Calculated properties

With r²SCAN+rVV10, we obtain for La4BiSe3 (I4/mmm) an average Bader volume of La of 24.1 Å³, an average Bader volume of Bi of 42.6 Å³ and an average Bader volume of Se of 34.4 Å³. Calculations on UTlK2Te4 (P2/m, no. 10) with r²SCAN+rVV10 yield an average Bader volume of K of 22.9 Å³, an average Bader volume of Tl of 29.0 Å³, an average Bader volume of U of 23.0 Å³ and an average Bader volume of Te of 49.2 Å³. With r²SCAN+rVV10, we obtain for HfInCuTe2Se (Cmcm, no. 63) an average Bader volume of Cu of 14.1 Å³, an average Bader volume of In of 25.8 Å³, an average Bader volume of Hf of 14.4 Å³, an average Bader volume of Te of 35.2 Å³ and an average Bader volume of Se of 26.3 Å³. With r²SCAN+U, we obtain for KLuCoO3 (Cmcm) an average Bader volume of K of 20.5 Å³, an average Bader volume of Lu of 12.1 Å³, an average Bader volume of Co of 11.1 Å³ and an average Bader volume of O of 16.9 Å³. Calculations on La6ScAg5 (Cmmm) with r2SCAN meta-GGA yield an average Bader volume of La of 26.2 Å³, an average Bader volume of Sc of 21.4 Å³ and an average Bader volume of Ag of 32.0 Å³. With r²SCAN+U, we obtain for KGe2V3O9 (P63/mmc, no. 194) an average Bader volume of K of 20.3 Å³, an average Bader volume of Ge of 7.9 Å³, an average Bader volume of V of 7.8 Å³ and an average Bader volume of O of 14.7 Å³. With r2SCAN meta-GGA, we obtain for Au3Pd4Fe (P4/mmm, no. 123) an average Bader volume of Fe of 10.8 Å³, an average Bader volume of Pd of 15.4 Å³ and an average Bader volume of Au of 17.5 Å³. Calculations on silver nitrate (R-3c, no. 167) with r2SCAN meta-GGA yield an average Bader volume of Ag of 18.9 Å³, an average Bader volume of N of 6.0 Å³ and an average Bader volume of O of 13.5 Å³.